Computed values

1. In3Ga (Cmmm), -4.5% biaxial strain in the (100) plane, other dimensions held: DFT-PBE (remark: doubtful) mean Fermi velocity 11.71 10⁵ m/s
2. Cs2AuCuO2 (C2/m): DFT (r2SCAN) transverse speed of sound in a polycrystal 1.077 km/s, elastic Debye temperature 118.6 K
3. intermetallic Ni2AuPb (Fm-3m): BLYP calculated band gap 0.00 eV
4. intermetallic NbMoCo6 (P-6m2), -1.5% uniaxial strain along [0001]: PET-OMat-S (machine-learned potential) volume 11.7 Å³ per atom
5. Ge3Si (P-4m2): MACE-MPA-0 (machine-learned potential) shear modulus (Hill average) 43.50 GPa, Young's modulus (Hill average) 109.7 GPa, elastic constant C11 142.6 GPa, elastic constant C12 31.04 GPa, elastic constant C13 55.99 GPa, elastic constant C33 116.2 GPa
6. Al2AsSb (Pmm2): DFT-PBEsol volume 20.3 Å³ per atom
7. CaAl2HfO6 (Imm2): DFT-PBEsol calculated smallest direct gap 4.145 eV
8. Ga2AlSb3 (P3m1): DFT-PBE volume 30.0 Å³ per atom
9. fluorite-type NbH2: DFT-PBEsol (remark: without LO-TO splitting) top optical phonon 1307 cm⁻¹
10. ZrWN2 (R-3m): WC density of states within about 0.2 eV of the Fermi level 0.455 states/eV per atom
11. intermetallic PdNi6AuIn4 (Pmm2), +0.8% biaxial strain in the (001) plane: DFT-PBE longest distance from Pd to its first shell of neighbours 2.617 Å, strain normal to the (001) plane -0.721 %
12. Sc3NSe3 (P-62m), +3% uniaxial strain along [11-20], other dimensions held: DFT-PBEsol calculated band gap 0.00 eV
13. rock-salt PbSe (Fm-3m), -1.6% biaxial strain in the (001) plane: PW91 lowest optical phonon at the zone centre (negative if imaginary) 34.41 cm⁻¹
14. magnesium tin nitride MgSnN2 (R3m): DFT-PBEsol bulk modulus 122 GPa
15. CsKCrF6 (F-43m), on the lattice of CsKMoF6: DFT-PBE density of states within about 0.2 eV of the Fermi level 0.847 states/eV per atom, spin polarisation near the Fermi level 100 %, largest spin moment on one atom 2.061 μB
16. Sc3BPb (Pm-3m): r²SCAN+rVV10 bulk modulus 85 GPa